DFT results

r²SCAN run on HfAl2Ge (I4/mmm), (101) surface finished: work function = 4.26 eV
r²SCAN run on Ti-Co-Al compound TiCo2Al5 (No. 139), (114)-oriented surface finished: work function = 4.56 eV
r²SCAN run on scandium platinum silicide Sc2Pt3Si5 (No. 72), (011)-oriented surface finished: work function = 4.46 eV
r²SCAN run on yttrium cobalt silicide YCo9Si4 (No. 140), (001)-oriented surface finished: work function = 3.74 eV
r²SCAN run on TaPt4 (I4/m), (231) surface finished: work function = 5.10 eV
r²SCAN run on Hf3AsN (No. 63), (131)-oriented surface finished: work function = 3.59 eV
r2SCAN+rVV10 run on Y5Bi4Te (I4/m), (001) surface finished: work function = 3.56 eV
r2SCAN+rVV10 run on Sc-Pd-Au compound ScPd2Au (No. 59), (102)-oriented surface finished: work function = 4.32 eV
r2SCAN+rVV10 run on Y4SbS2 (No. 63), (001)-oriented surface finished: work function = 3.31 eV
r2SCAN+rVV10 run on Sc-Rh compound ScRh3 (No. 221), (110)-oriented surface finished: work function = 4.30 eV
r²SCAN run on strontium silver germanide Sr2AgGe3 (No. 69), (012)-oriented surface finished: work function = 3.43 eV
GGA-PBEsol run on Sc3P2S (Immm), (105) surface finished: work function = 3.54 eV